DFT results

When Pt on Ga's site in luzonite Ga3AlAs4 (P-43m) (an ordered alloy) is calculated with r²SCAN, the d_NN(Pt–As) at q = +2 is 2.43 Å, the distance of the Pt atom from the lattice site, charge +2 is 0.07 Å, the d_NN(Pt–As) at q = -2 is 2.42 Å and the distance of the Pt atom from the lattice site, charge -2 is 0.05 Å.